Calculated properties

| compound | system | functional | remark | result |
|---|---|---|---|---|
| V_O in amorphous In-Zn-O (In:Zn = 5:1 at. ratio) | 174-atom supercell, sample 1 | DD-PBE0 + transition-state theory with r²SCAN prefactors | a learned potential made the glass; not checked against measurements | activation energy of the defect's diffusivity (charge +2, 100 to 400 °C) 1.22 eV; log10 of the diffusivity's Arrhenius prefactor in cm²/s (charge +2, 100 to 400 °C) -1.8 |
| V_O in a-InGaZnO4 | 168-atom supercell, sample 7 | HISS + transition-state theory with r²SCAN prefactors | a learned potential made the glass; not checked against measurements; corrected for the glass's own relaxation | activation energy of the defect's diffusivity (charge +2, 100 to 400 °C) 1.77 eV; log10 of the diffusivity's Arrhenius prefactor in cm²/s (charge +2, 100 to 400 °C) -0.8 |
| V_O in amorphous In-Zn-O (In:Zn = 1:2 at. ratio) | 156-atom supercell, sample 2 | r²SCAN + transition-state theory | a learned potential made the glass; not checked against measurements; corrected for the glass's own relaxation | activation energy of the defect's diffusivity (charge +2, 100 to 400 °C) 1.30 eV; log10 of the diffusivity's Arrhenius prefactor in cm²/s (charge +2, 100 to 400 °C) 0.2 |
| H interstitial in 3:1:2 (In:Ga:Zn) amorphous In-Ga-Zn oxide | 168-atom supercell, sample 4 | r²SCAN + transition-state theory | a learned potential made the glass; the activation energy is too high, to judge by measurements | activation energy of the defect's diffusivity (charge +1, 100 to 400 °C) 1.09 eV; log10 of the diffusivity's Arrhenius prefactor in cm²/s (charge +1, 100 to 400 °C) -1.6 |
| H interstitial in 4:1:1 (In:Ga:Zn) amorphous In-Ga-Zn oxide | 174-atom supercell, sample 1 | r²SCAN + transition-state theory | a learned potential made the glass; the activation energy is too high, to judge by measurements | activation energy of the defect's diffusivity (charge +1, 100 to 400 °C) 1.43 eV; log10 of the diffusivity's Arrhenius prefactor in cm²/s (charge +1, 100 to 400 °C) -1.4 |
| missing oxygen atom in amorphous In-Ga-Zn oxide with In, Ga and Zn in the atomic ratio 1:4:1 | 174-atom supercell, sample 3 | HISS + transition-state theory with r²SCAN prefactors | a learned potential made the glass; not checked against measurements | activation energy of the defect's diffusivity (charge +2, 100 to 400 °C) 1.53 eV; log10 of the diffusivity's Arrhenius prefactor in cm²/s (charge +2, 100 to 400 °C) -1.5 |
| an O vacancy in amorphous In-Ga oxide (In:Ga = 1:5) | 180-atom sample no. 7 | HSE06 + transition-state theory with r²SCAN prefactors | a learned potential made the glass; not checked against measurements | activation energy of the defect's diffusivity (charge +2, 100 to 400 °C) 1.22 eV; log10 of the diffusivity's Arrhenius prefactor in cm²/s (charge +2, 100 to 400 °C) -3.2 |
| H interstitial in amorphous Ga-Zn-O (Ga:Zn = 1:1) | 162-atom supercell, sample 1 | DD-PBE0 + transition-state theory with r²SCAN prefactors | a learned potential made the glass; the activation energy is too high, to judge by measurements | activation energy of the defect's diffusivity (charge +1, 100 to 400 °C) 1.39 eV; log10 of the diffusivity's Arrhenius prefactor in cm²/s (charge +1, 100 to 400 °C) -0.3 |
| missing oxygen atom in amorphous In-Ga-Zn oxide with In, Ga and Zn in the atomic ratio 1:1:2 | 162-atom supercell, sample 4 | HSE06 + transition-state theory with r²SCAN prefactors | a learned potential made the glass; not checked against measurements; corrected for the glass's own relaxation | activation energy of the defect's diffusivity (charge +2, 100 to 400 °C) 0.95 eV; log10 of the diffusivity's Arrhenius prefactor in cm²/s (charge +2, 100 to 400 °C) -2.6 |
| missing oxygen atom in amorphous In-Ga-Zn oxide with In, Ga and Zn in the atomic ratio 2:3:1 | 174-atom supercell, sample 6 | HSE06 + transition-state theory with r²SCAN prefactors | a learned potential made the glass; not checked against measurements; a lower path may be missing | activation energy of the defect's diffusivity (charge +2, 100 to 400 °C) 1.74 eV; log10 of the diffusivity's Arrhenius prefactor in cm²/s (charge +2, 100 to 400 °C) -1.4 |
| missing oxygen atom in amorphous In-Ga-Zn oxide with In, Ga and Zn in the atomic ratio 2:1:2 | 161-atom supercell, sample 4 | DD-PBE0 + transition-state theory with r²SCAN prefactors | a learned potential made the glass; not checked against measurements; corrected for the glass's own relaxation | activation energy of the defect's diffusivity (charge +2, 100 to 400 °C) 1.48 eV; log10 of the diffusivity's Arrhenius prefactor in cm²/s (charge +2, 100 to 400 °C) -1.3 |
| H interstitial in amorphous In-Ga-O (In:Ga = 2:1) | 180-atom supercell, sample 7 | HISS + transition-state theory with r²SCAN prefactors | a learned potential made the glass; the activation energy is too high, to judge by measurements | activation energy of the defect's diffusivity (charge +1, 100 to 400 °C) 1.68 eV; log10 of the diffusivity's Arrhenius prefactor in cm²/s (charge +1, 100 to 400 °C) -0.2 |
| missing oxygen atom in amorphous In-Ga-Zn oxide with In, Ga and Zn in the atomic ratio 1:1:4 | 156-atom supercell, sample 4 | HISS + transition-state theory with r²SCAN prefactors | a learned potential made the glass; not checked against measurements | activation energy of the defect's diffusivity (charge +2, 100 to 400 °C) 1.82 eV; log10 of the diffusivity's Arrhenius prefactor in cm²/s (charge +2, 100 to 400 °C) -0.4 |
| H interstitial in 5:1:6 (In:Ga:Zn) amorphous In-Ga-Zn oxide | 162-atom supercell, sample 6 | r²SCAN + transition-state theory | a learned potential made the glass; the activation energy is too high, to judge by measurements | activation energy of the defect's diffusivity (charge +1, 100 to 400 °C) 1.04 eV; log10 of the diffusivity's Arrhenius prefactor in cm²/s (charge +1, 100 to 400 °C) -1.3 |
| H interstitial in amorphous In-Zn-O (In:Zn = 1:1) | 162-atom supercell, sample 6 | DD-PBE0 + transition-state theory with r²SCAN prefactors | a learned potential made the glass; the activation energy is too high, to judge by measurements; the highest saddle's energy is only estimated | activation energy of the defect's diffusivity (charge +1, 100 to 400 °C) 1.01 eV; log10 of the diffusivity's Arrhenius prefactor in cm²/s (charge +1, 100 to 400 °C) -2.3 |
| H interstitial in 1:3:6 (In:Ga:Zn) amorphous In-Ga-Zn oxide | sample mean | r²SCAN + transition-state theory | a learned potential made the glass; the activation energy is too high, to judge by measurements | activation energy of the defect's diffusivity (charge +1, 100 to 400 °C) 1.08 eV |